First-principles data

amorphous indium gallium zinc oxide with an atomic ratio of In:Ga:Zn = 1:3:6, O vacancy (charge +1; the missing O was bonded to 1 Ga and 2 Zn; nearest metals Zn at 1.6 Å, Ga at 1.8 Å, Zn at 2.4 Å, Zn at 2.6 Å and Ga at 2.8 Å) by HSE (remark: not checked against measurements; a learned potential made the glass) -> ΔE vs. the mean of the q+1 and q−1 charge states (state q never stable if ΔE > 0) 1.56 eV
ZnInGaO4 (R3m), Ge on Ga's site, in the growth that favours it most, with chemical potentials relative to the elements of 0 eV for Ge and -1.11 eV for Ga by r²SCAN with HSE06 band edges + a hydrogenic model with r²SCAN's band mass (remark: not checked against measurements) -> E_f(q = 0, EF = E_VBM) 0.47 eV